formula  symmetry  case  functional  remark  result
Fe-Pt-Pd compound Fe5Pt5Pd2  C2/m  (100) surface, 6.0 Å thick  DFT (r2SCAN)  doubtful: it includes the strain energy of another functional's geometry  surface formation energy 2.1 J m-2
copper titanium antimonide CuTi2Sb3  P-4m2  arsenic dopant on an antimony site (5-fold site), substituted fraction x = 1/12  DFT-LDA  doubtful: it includes the strain energy of another functional's geometry  ΔE_sub -0.4 eV